Calculated properties

Task: estimate the DFT-PBEsol result for a neutral vacant nitrogen site (Va(N)) in cubic Bi1 N2 Sb1 Sr6 (space group #225) (30 atoms per supercell).
Answer: calculated max. energy gap near E_F 0.280 eV and calculated HOMO-LUMO energy gap ΔE_HL 0.000 eV

Task: estimate the r2SCANh result for orthorhombic Au1 H1 S1 (space group #39).
Answer: calculated max. energy gap near E_F 2.648 eV and calculated HOMO-LUMO energy gap ΔE_HL 2.648 eV

Task: estimate the PBE0 result for wurtzite-stannite Li2CdGeS4.
Answer: calculated max. energy gap near E_F 4.157 eV and calculated HOMO-LUMO energy gap ΔE_HL 4.157 eV
In experiments on it, the band gap is 3.15 eV.

Q: What does DFT-HSE06 give for zinc-site bismuth (Bi(Zn)) in tetragonal copper zinc tin sulfide (space group #82) (1-in-4 replacement)?
A: The calculated max. energy gap near E_F is 1.159 eV and the calculated HOMO-LUMO energy gap ΔE_HL is 0.000 eV.